Calculated properties

RPBE run on interstitial B at the coincidence interface of Si-terminated CoSi2(111) with bcc Ta(110), 1 solute per 1.22 nm², 5:8 surface unit cell match, twist angle 24.7°, Ta strain 0.5% and -1.5% (remark: not checked against measurements; an idealized interface, with no sites tried inside the Ta; it's nearly two separate defects in one place) finished: segregation energy from its most stable form, which pushes one Co off its site into an interstice, in bulk CoSi2 (negative if bound) (most stable site) = -0.93 eV
RPBE run on interstitial B at the Σ5 (310)[001] STGB in CaF2-type CoSi2, areal solute density 1/0.89 nm⁻² (remark: not checked against measurements; it's nearly two separate defects in one place) finished: segregation energy from its most stable form, which pushes one Co off its site into an interstice, in bulk CoSi2 (negative if bound) (most stable site) = -1.03 eV
r2SCAN run on F_i at the CoSi2(111)/Ru(0001) CSL interface (Si-terminated CoSi2), 1 solute per 0.86 nm², 7:13 surface unit cell match, twist angle 5.2°, Ru strain 2% and 2% (remark: not checked against measurements; an idealized interface, with no sites tried inside the Ru) finished: segregation energy from its most stable form, which pushes one Co off its site into an interstice, in bulk CoSi2 (negative if bound) (most stable site) = -0.42 eV
r2SCAN run on B interstitial at the coincidence-site interface between Si-terminated CoSi2(111) and Ta-terminated WC-type TaN(0001), Γ = 1/0.86 atoms/nm², 7:12 interface supercell, twisted by 10.9°, TaN lattice strained -2.2% and -2.2% (remark: not checked against measurements; an idealized interface, with no sites tried inside the TaN; it's nearly two separate defects in one place) finished: segregation energy from its most stable form, which pushes one Co off its site into an interstice, in bulk CoSi2 (negative if bound) (most stable site) = -1.02 eV